According to LC-ωPBE-D3(BJ)/SMD//B3LYP-D4, the aqueous cleavage of the Hf-N bond of Hf(NH2)3-NHHf(NH2)3 (a cluster model of a nitrogen-rich nitride of Hf) by F⁻ (3 further explicit waters, etchant at 1 mol/L, a path on which the metal first binds the new group) (remark: this method missed its lab check; the change with temperature is unreliable; the metal has fewer neighbors than in many solids, so may react far more easily than its film; the metal may hold too few waters; ωB97M-V's barriers on metals are below measured ones; forms with a further bridge, which can be much lower, were left out) has a common logarithm of the transition-state theory (TST) rate per bond per second in 1 molar etchant at 80 °C of 7.8.

According to LC-ωPBE-D3(BJ)/SMD//B3LYP-D4, aqueous H₂O₂ oxidation of the Ge–H bond in the SiGe model cluster GeH(SiH₃)(OH)–H (3 extra explicit waters, c(etchant) = 1 mol/L, oxidation in one step) (remark: this method missed its lab check; the change with temperature is unreliable; B3LYP-D4 and ωB97M-V disagree, so the saddle may be misplaced; ωB97M-V's barriers for Ge and SiGe are far above those from measured etch rates) has a common logarithm of the transition-state theory (TST) rate per bond per second in 1 molar etchant at 80 °C of -16.2.

At the ωB97M-V/C-PCM//B3LYP-D4 level, the aqueous oxidation of the Si-Si bond of SiH(SiH3)2-SiH3 (a cluster model of silicon) by H2O2 with F⁻ (extra explicit H2O: 3, etchant: 1 M and preassociated, oxidation: multistep) (remark: this method missed its lab check; the change with temperature is unreliable) shows a log10 of the Eyring rate constant per bond (s⁻¹) at 80 °C and 1 M preassociated etchant of -4.1.

At the PBE0-D3(BJ)/SMD//B3LYP-D4 level, H₃O⁺-mediated hydrolysis of the Si–C bond of the SiC or SiCO model cluster Si(OH)₃-CH₂SiH₃ in water (1 further explicit water, etchant at 1 mol/L, dissociative path) (remark: this method missed its lab check; the change with temperature is unreliable; with so few waters the separated reactants lie too high, so the etchant seems too reactive) shows a common logarithm of the transition-state theory (TST) rate per bond per second in 1 molar etchant at 80 °C of -9.6 and a common logarithm of the transition-state theory (TST) rate per bond per second in 1 molar etchant at 160 °C of -6.9.

According to r²SCAN-D4/SMD//B3LYP-D4, the aqueous oxidation of the Ge-Si bond of GeH2(SiH3)-SiH3 (a cluster model of SiGe) by peracetic acid with HF (3 extra explicit H2O, preassociated etchant at 1 mol/L, concerted oxidation) (remark: this method missed its lab check; the change with temperature is unreliable; ωB97M-V's barriers for Ge and SiGe are far above those from measured etch rates) has a log10 of the Eyring rate constant per bond (s⁻¹) at 80 °C and 1 M preassociated etchant of 0.9.

At the r²SCAN-D4/SMD//B3LYP-D4 level, the wet-chemical oxidation of the Ge-Si bond in native-oxide-capped SiGe (Ge(OSiH₃)(SiH₃)₂-SiH₃ cluster) by aqueous PAA (peracetic acid) (3 additional explicit water molecules, 1 M etchant, stepwise oxidation) (remark: this method missed its lab check; the change with temperature is unreliable; ωB97M-V's barriers for Ge and SiGe are far above those from measured etch rates) shows a common logarithm of the transition-state theory (TST) rate per bond per second in 1 molar etchant at 80 °C of 0.6.

At the LC-ωPBE-D3(BJ)/SMD//B3LYP-D4 level, the aqueous oxidation of the Si-Si bond of Si(AsH2)(SiH3)(OH)-SiH3 (a cluster model of silicon with arsenic) by peracetic acid (3 additional explicit water molecules, 1 M etchant, stepwise oxidation) (remark: this method missed its lab check; the change with temperature is unreliable) shows a common logarithm of the transition-state theory (TST) rate per bond per second in 1 molar etchant at 80 °C of -4.2.

According to PBE0-D3(BJ)/SMD//B3LYP-D4, the Ge(OH)₃-SiH₃ + H₂O₂ reaction in water (Ge–Si bond oxidation, cluster model of SiGe) (3 additional explicit water molecules, 1 M etchant, stepwise oxidation) (remark: this method missed its lab check; the change with temperature is unreliable; ωB97M-V's barriers for Ge and SiGe are far above those from measured etch rates) has a common logarithm of the transition-state theory (TST) rate per bond per second in 1 molar etchant at 80 °C of 0.2.

According to ωB97M-V/C-PCM//B3LYP-D4, the Si-C bond-breaking step in wet etching of low-k SiCOH (modeled by the SiF₃-CH₃ cluster) by aqueous NH₂O⁻ (3 added explicit waters, c(etchant) = 1 mol/L, along the associative path) (remark: this method missed its lab check; the change with temperature is unreliable) has a common logarithm of the transition-state theory (TST) rate per bond per second in 1 molar etchant at 80 °C of -8.1.

According to LC-ωPBE-D3(BJ)/SMD//B3LYP-D4, aqueous Si-O scission with HF₂⁻ as the etching species (Si(OH)F₂-OSiH₃ cluster for SiO₂) (6 added explicit waters, c(etchant) = 1 mol/L, along the associative path) (remark: this method missed its lab check; the change with temperature is unreliable) has a common logarithm of the transition-state theory (TST) rate per bond per second in 1 molar etchant at 80 °C of 6.4.

At the DLPNO-CCSD(T)/CBS//B3LYP-D4 plus ωB97M-V/SMD solvation level, the aqueous oxidation of the Si-Si bond of Si(SiH3)(OH)2-SiH3 (a cluster model of silicon) by H2O2 (3 further explicit waters, etchant at 1 mol/L, multistep oxidation) (remark: this method missed its lab check; the change with temperature is unreliable) shows a common logarithm of the transition-state theory (TST) rate per bond per second in 1 molar etchant at 80 °C of -2.7.

At the ωB97M-V/C-PCM//B3LYP-D4 level, the aqueous reaction of water with the SiGe model cluster SiF₃-GeH₃ that breaks the Si–Ge bond (pure water, 3 explicit water molecules added, via the associative pathway) (remark: this method missed its lab check; the change with temperature is unreliable; ωB97M-V's barriers for Ge and SiGe are far above those from measured etch rates) shows a log10 k (Eyring, per bond, k in s⁻¹, 80 °C, pure water) of -1.1 and a log10 k (Eyring, per bond, k in s⁻¹, 160 °C, pure water) of 0.0.

At the LC-ωPBE-D3(BJ)/SMD//B3LYP-D4 level, Si-O bond breaking by H₂O₂(aq), without O-O scission, in SiO₂ modeled as a Si(OSiH₃)₂(OH)-OSiH₃ cluster (3 added explicit waters, c(etchant) = 1 mol/L, along the associative path) (remark: this method missed its lab check; the change with temperature is unreliable) shows a common logarithm of the transition-state theory (TST) rate per bond per second in 1 molar etchant at 80 °C of -2.5.

According to r²SCAN-D4/SMD//B3LYP-D4, the splitting of the silicon–nitrogen bond of Si(NH₂)₂-NH in the Si(NH₂)₂NH(SiH₂NH) ring, a molecular model of silicon nitride, on reaction with HF₂⁻ in water (3 added explicit waters, c(etchant) = 1 mol/L, along the associative path) (remark: this method missed its lab check; the change with temperature is unreliable; ωB97M-V's Si-N barriers are far below those from measured etch rates) has a common logarithm of the transition-state theory (TST) rate per bond per second in 1 molar etchant at 80 °C of 6.4.

According to r²SCAN-D4/SMD//B3LYP-D4, the aqueous cleavage of the Si-H bond of Si(GeH3)(SiH3)(OH)-H (a cluster model of SiGe) by F⁻ (3 further explicit waters, etchant at 1 mol/L, associative path) (remark: this method missed its lab check; the change with temperature is unreliable) has a common logarithm of the transition-state theory (TST) rate per bond per second in 1 molar etchant at 80 °C of 0.6.

According to DLPNO-CCSD(T)/CBS//B3LYP-D4 plus ωB97M-V/SMD solvation, the aqueous cleavage of the Si-H bond of SiH(SiH3)2-H (a cluster model of silicon) by F⁻ with NH4⁺ (3 more waters included explicitly, 1 mol dm⁻³ etchant with its components already associated, proceeds associatively) (remark: this method missed its lab check; the change with temperature is unreliable) has a log10 of the Eyring rate constant per bond (s⁻¹) at 80 °C and 1 M preassociated etchant of -4.4.

According to ωB97M-V/C-PCM//B3LYP-D4, the aqueous cleavage of the Si-H bond of SiH2(GeH3)-H (a cluster model of SiGe) by HF (3 further explicit waters, etchant at 1 mol/L, associative path) (remark: this method missed its lab check; the change with temperature is unreliable) has a common logarithm of the transition-state theory (TST) rate per bond per second in 1 molar etchant at 80 °C of -2.3.

According to r²SCAN-D4/SMD//B3LYP-D4, the aqueous cleavage of the Si-H bond of Si(SiH3)3-H (a cluster model of silicon) by HO2⁻ (keeping its O-O bond) (3 added explicit waters, c(etchant) = 1 mol/L, along the associative path) (remark: this method missed its lab check; the change with temperature is unreliable) has a common logarithm of the transition-state theory (TST) rate per bond per second in 1 molar etchant at 80 °C of 2.2.

According to r²SCAN-D4/SMD//B3LYP-D4, aqueous Si-Sn scission with OH⁻ as the etching species (Si(OH)₃-SnH₃ cluster for SiGeSn) (3 added explicit waters, c(etchant) = 1 mol/L, along the associative path) (remark: this method missed its lab check; the change with temperature is unreliable) has a common logarithm of the transition-state theory (TST) rate per bond per second in 1 molar etchant at 80 °C of 4.8.

At the DLPNO-CCSD(T)/CBS//B3LYP-D4 plus ωB97M-V/SMD solvation level, the Si(OH)₃-NH₂ + 2 HF reaction in water (Si–N cleavage, silicon nitride cluster model) (3 more waters included explicitly, 1 mol dm⁻³ etchant with its components already associated, proceeds associatively) (remark: this method missed its lab check; the change with temperature is unreliable; ωB97M-V's Si-N barriers are far below those from measured etch rates) shows a log10 of the Eyring rate constant per bond (s⁻¹) at 80 °C and 1 M preassociated etchant of 10.6.

According to PBE0-D3(BJ)/SMD//B3LYP-D4, the cleavage by aqueous NH₃ of the Ti–N bond in a Ti(OH)₃-NHTi(OH)₃ cluster modeling the oxidized surface of titanium nitride (microsolvated by 3 extra waters, 1 mol/L etchant, metal binds the entering ligand first) (remark: this method missed its lab check; the change with temperature is unreliable; the metal has fewer neighbors than in many solids, so may react far more easily than its film; the metal may hold too few waters; ωB97M-V's barriers on metals are below measured ones; forms with a further bridge, which can be much lower, were left out) has a common logarithm of the transition-state theory (TST) rate per bond per second in 1 molar etchant at 80 °C of 6.6.

At the r²SCAN-D4/SMD//B3LYP-D4 level, the reaction of Si(SiH₃)(OH)₂-SiH₃ (a silicon cluster model) with H₃O⁺ in water that hydrolyzes the Si–Si bond (3 additional explicit water molecules, 1 M etchant, direct pathway without adduct formation) (remark: this method missed its lab check; the change with temperature is unreliable; probably too high, as the hydronium must stay beside the bond) shows a common logarithm of the transition-state theory (TST) rate per bond per second in 1 molar etchant at 80 °C of -8.4 and a common logarithm of the transition-state theory (TST) rate per bond per second in 1 molar etchant at 160 °C of -6.4.

At the PBE0-D3(BJ)/SMD//B3LYP-D4 level, the aqueous cleavage of the Si-O bond of Si(OH)2-O in the ring Si(OH)2O(Si(OH)2O) (a cluster model of strained SiO2) by HF (3 further explicit waters, etchant at 1 mol/L, associative path) (remark: this method missed its lab check; the change with temperature is unreliable) shows a common logarithm of the transition-state theory (TST) rate per bond per second in 1 molar etchant at 80 °C of 7.6.

At the LC-ωPBE-D3(BJ)/SMD//B3LYP-D4 level, the Ge(GeH₃)₂(OH)-SiH₃ + HO₂⁻ reaction in aqueous solution (Ge–Si bond oxidation, SiGe cluster model) (3 additional explicit water molecules, 1 M etchant, stepwise oxidation) (remark: this method missed its lab check; the change with temperature is unreliable; a lower path may exist; ωB97M-V's barriers for Ge and SiGe are far above those from measured etch rates) shows a common logarithm of the transition-state theory (TST) rate per bond per second in 1 molar etchant at 80 °C of 3.3.

At the ωB97M-V/C-PCM//B3LYP-D4 level, HF-mediated Si–N bond scission in the SiCN model cluster Si(OH)₃-NHCH₃ in water (3 added explicit waters, c(etchant) = 1 mol/L, along the associative path) (remark: this method missed its lab check; the change with temperature is unreliable; ωB97M-V's Si-N barriers are far below those from measured etch rates) shows a common logarithm of the transition-state theory (TST) rate per bond per second in 1 molar etchant at 80 °C of 10.0.

At the LC-ωPBE-D3(BJ)/SMD//B3LYP-D4 level, the aqueous cleavage of the Ge-H bond of GeH(GeH3)2-H (a cluster model of germanium) by water (helped by F⁻) (3 additional explicit water molecules, 1 M etchant, direct pathway without adduct formation) (remark: this method missed its lab check; the change with temperature is unreliable; ωB97M-V's barriers for Ge and SiGe are far above those from measured etch rates) shows a common logarithm of the transition-state theory (TST) rate per bond per second in 1 molar etchant at 80 °C of -12.6.

According to PBE0-D3(BJ)/SMD//B3LYP-D4, the Si-N cleavage reaction in the SiN_x wet etch by aqueous H₃PO₄ (model cluster Si(NH₂)₂F-NHSiH₃) (1 further explicit water, etchant at 1 mol/L, associative path) (remark: this method missed its lab check; the change with temperature is unreliable; probably overstates the barrier, as another protonated group would leave first; ωB97M-V's Si-N barriers are far below those from measured etch rates) has a common logarithm of the transition-state theory (TST) rate per bond per second in 1 molar etchant at 80 °C of 8.0 and a common logarithm of the transition-state theory (TST) rate per bond per second in 1 molar etchant at 160 °C of 8.8.

According to r²SCAN-D4/SMD//B3LYP-D4, the aqueous oxidation of the Si-H bond of Si(SiH3)(OH)2-H (a cluster model of silicon) by HO2⁻ (3 further explicit waters, etchant at 1 mol/L, multistep oxidation) (remark: this method missed its lab check; the change with temperature is unreliable) has a common logarithm of the transition-state theory (TST) rate per bond per second in 1 molar etchant at 80 °C of 7.8.

At the r²SCAN-D4/SMD//B3LYP-D4 level, aqueous Si-O scission with HF₂⁻ as the etching species (Si(OH)₃-OSiH₃ cluster for SiO₂) (3 added explicit waters, c(etchant) = 1 mol/L, along the associative path) (remark: this method missed its lab check; the change with temperature is unreliable) shows a common logarithm of the transition-state theory (TST) rate per bond per second in 1 molar etchant at 80 °C of 6.1.

According to LC-ωPBE-D3(BJ)/SMD//B3LYP-D4, the ethylenediamine-assisted reaction Ge(SiH₃)(OH)₂-SiH₃ + H2O (aq, Ge-Si cleavage, SiGe cluster model) (3 added explicit waters, c(etchant) = 1 mol/L, along the associative path) (remark: this method missed its lab check; the change with temperature is unreliable; ωB97M-V's barriers for Ge and SiGe are far above those from measured etch rates) has a common logarithm of the transition-state theory (TST) rate per bond per second in 1 molar etchant at 80 °C of -3.9.

According to r²SCAN-D4/SMD//B3LYP-D4, the cleavage of the Sn–O bond in the tin-oxo resist model cluster Sn(CH₃)(OH)₂-OSn(OH)₂CH₃ by aqueous HCl (pathway with the new ligand coordinating to the metal first, 3 additional explicit waters, preformed etchant complex at 1 mol/L) (remark: this method missed its lab check; the change with temperature is unreliable; the metal has fewer neighbors than in many solids, so may react far more easily than its film; the metal may hold too few waters; ωB97M-V's barriers on metals are below measured ones; forms with a further bridge, which can be much lower, were left out) has a log10 of the Eyring rate constant per bond (s⁻¹) at 80 °C and 1 M preassociated etchant of 8.9.

According to r²SCAN-D4/SMD//B3LYP-D4, the aqueous cleavage of the Si-Ge bond of SiHF2-GeH3 (a cluster model of SiGe) by water (3 further explicit waters, in pure water, associative path) (remark: this method missed its lab check; the change with temperature is unreliable; ωB97M-V's barriers for Ge and SiGe are far above those from measured etch rates) has a log10 k (Eyring, per bond, k in s⁻¹, 80 °C, pure water) of 3.3 and a log10 k (Eyring, per bond, k in s⁻¹, 160 °C, pure water) of 3.7.